Calculated properties

Within PBEsol ΔSCF on r2SCAN+rVV10 geometries, a Mg atom (bonded to 4 C, and to 2 N of the surface) of intact adsorbed MgCp2 on clean (10-10) surface of GaN (θ = 1.01 nm⁻²) (remark: its lab check passed, but had no case like this; partly dissociated, with a bond stretched by over 18%; its calibration, in a metal, may not carry over) is found to have an E_B(Mg 2p3/2) (adsorbate-free surface E_vac = 0, calibrated to one experimental line) of 55.65 eV. Within PBEsol ΔSCF on r2SCAN+rVV10 geometries, a surface Mg atom (bonded to 5 O, and to F of the adsorbate; level with the adsorbate-free surface's top heavy atom; one of 3 alike) beside intact adsorbed hexafluorobutadiene on bare MgO(100) (coverage 0.71 per nm²) (remark: its lab check passed, but had no case like this; its calibration, in a metal, may not carry over; at best metastable, as a reacted form is lower) is found to have an E_B(Mg 2p3/2) (adsorbate-free surface E_vac = 0, calibrated to one experimental line) of 53.91 eV.